DFT results

Zr2Pt3Si4 [P21/c], neutral Si-on-Pt antisite (7-fold site), 36-atom cell, from the pure elements by r2SCAN+SOC (remark: doubtful: it includes the strain energy of another functional's geometry) -> formation energy 2.23 eV
tetragonal Sc2VRh5B2 [P4/mbm, no. 127], neutral vanadium-on-rhodium antisite (14-fold site), 40-atom host supercell, chemical potentials taken from the elemental phases by PBEsol -> formation energy 0.83 eV
cubic Zr4BN3 [Pm-3m, no. 221], neutral nitrogen vacancy, 32-atom host supercell, chemical potentials taken from the elemental phases by r²SCAN (remark: doubtful) -> formation energy 3.79 eV
orthorhombic La2Pt4CuSi3 [C222, no. 21], neutral lanthanum vacancy, 40-atom host supercell, chemical potentials taken from the elemental phases by PBEsol -> formation energy 4.86 eV